Simulation summary

Formula; Case; Method; Principal ¹³C hyperfine value (smallest in size) [MHz]; Principal ¹³C hyperfine value (middle in size) [MHz]; Principal ¹³C hyperfine value (largest in size) [MHz]; Core-polarization part of the isotropic ¹³C hyperfine coupling [MHz]
4H-silicon carbide; Be-on-Si substitution, 4H polytype, charge -1, spin 1/2, on the hexagonal site of Si, about Cs symmetry, nucleus: C with 4 Si at 1.89 to 1.90 Å, 2.95 Å from the atom with the most spin, mean of 2 alike; HSE; 7.03; 7.27; 23.7; -5.91